We ran HSE06 hybrid DFT on Bi substituting for Hf in TlCuHfS3 in Cmcm, #63 (1 out of 6) and found that its computed width of the largest electronic gap close to EF is 1.852 eV and its computed occupied-unoccupied gap is 0.000 eV.
When a sheet of InSe2 in C2/m (2 layers) is calculated with SCAN, the valence band maximum below the vacuum level is 5.82 eV.
When the (001) surface of HfTi2Sb in Cmcm (7.8 Å film) is calculated with HSE06 hybrid DFT, the computed energy gap is 0.00 eV.
When Al2GaB3N6 in P31m, #157 is calculated with LAK, the mean atomic volume is 8.5 A^3/atom.
We ran r2SCAN+rVV10 on LaCo4Al in P-6m2, #187 and found that its N(E) within ~0.4 eV of EF is 0.897 states/eV per atom, its near-EF spin polarization is -52.31 % and its highest spin moment of any atom is 1.820 Bohr magnetons.
We ran PET-OMAD-S (machine-learned potential) on InGaPAs in Pmm2, #25 and found that its mean atomic volume is 24.0 A^3/atom.
When P substituting for Bi in InBi in P4/nmm, #129 (1 out of 16) is calculated with DFT (PBEsol), the substitutional energy is 0.49 eV.
When a TiTa4W5(110) slab in P4/mmm, #123 (film thickness 9.0 Å) is calculated with GAM, the E_vac − EF is 4.66 eV.
When Y substituting for Ta in Ta4N5 in I4/m, #87 (1 out of 16) is calculated with HSE06 hybrid DFT, the N(E) within ~0.4 eV of EF is 0.125 states/eV per atom.
When TiTa in P4/mmm, #123 is calculated with DFT (PBEsol), the N(E) within ~0.2 eV of EF is 1.716 states/eV per atom.
When Ga substituting for Pt in pyrochlore Bi2Pt2O7 (1 out of 8) is calculated with r2SCAN meta-GGA, the a-axis length is 10.39 Å, the ⟨d⟩ from the doped site to its 6 NNs is 2.015 Å and the relative change in volume per atom is -0.809 %.
When a Hf2CSe(11-20) slab in R3m, #160 (film thickness 8.4 Å) is calculated with r2SCAN meta-GGA, the mean nearest-neighbour distance is 2.312 Å, the film thickness (nucleus to nucleus) is 7.751 Å and the minimum nearest-neighbour distance is 2.129 Å.
We ran DFT (PBEsol) on neutral Au on the U site in UAu2Al2 in Cmme, #67 (30 atoms per supercell, pure elements as reference) (remark: not the ground state) and found that its ΔEf is 1.02 eV.
When Rh2Co in P-3m1, #164 is calculated with r2SCAN meta-GGA, the net magnetic moment μ is 0.76 μB/atom.
We ran HSE06 hybrid DFT on Sr3IrO6 in R-3, #148 (remark: not the ground state; doubtful: two programs disagree under PBEsol) and found that its computed occupied-unoccupied gap is 1.980 eV and its highest spin moment of any atom is 1.493 Bohr magnetons.
When a BaAsF(001) slab in Cmcm, #63 (film thickness 10.7 Å) is calculated with MS-PBEl, the N(E) within ~0.2 eV of EF is 0.169 states/eV per atom.